According to LAK, Au substituting for Ni in NiSi2 (I4/mmm) (under -0.75% of biaxial strain in the (001) plane, 25% Au) has a density of states within about 0.4 eV of the Fermi level of 0.313 states/eV per atom.
According to DFT-HSE06, aluminum incorporated on the tin sublattice in monoclinic SnSi₇ (No. 11) (1/8 substitution) has a density of states within about 0.4 eV of the Fermi level of 0.099 states/eV per atom.
At the r²SCAN+SOC level, chromium incorporated on the zirconium sublattice in tetragonal Zr₂Si (No. 140) (Cr doping level: 25%) shows a density of states within about 0.4 eV of the Fermi level of 0.585 states/eV per atom, a net spin moment of the cell of 1.877 μB, a largest spin moment on one atom of 3.335 μB and a largest orbital moment on one atom, in size of 0.018 μB.
According to DFT-r2SCAN, Hf substituting for Ti in Ti3Rh2In3 (P-62m) (1 in 9) has a density of states within about 0.4 eV of the Fermi level of 0.563 states/eV per atom.
At the r²SCAN+SOC level, neutral antisite tellurium on the silver sublattice (site 1 of 3) in monoclinic Ag₅BiTe₆ (No. 12) (36-atom supercell) shows a density of states within about 0.4 eV of the Fermi level of 0.494 states/eV per atom.
At the DFT-r2SCAN level, a neutral vacancy on the tellurium sublattice in trigonal Pd₂AuTe₆ (No. 162) (27-atom supercell) (remark: doubtful: the cells may differ in a second way, such as a distortion that only some of them made, so their differences needn't come from the stated change) shows a density of states within about 0.4 eV of the Fermi level of 0.431 states/eV per atom.
According to DFT-PBEsol, a neutral Cu interstitial in La6ZrO12 (R-3) (38-atom cell) has a density of states within about 0.4 eV of the Fermi level of 0.693 states/eV per atom, a spin polarisation near the Fermi level of -4.28 %, a net spin moment of the cell of 0.490 μB and a largest spin moment on one atom of 0.075 μB.
At the DFT-PBEsol level, orthorhombic Ti₃NbNiCu₃ (No. 25) shows a density of states within about 0.4 eV of the Fermi level of 0.620 states/eV per atom and an energy of mixing from Ti4NiCu3 and Nb4NiCu3 in the Pmm2 structure of -13.14 meV/atom.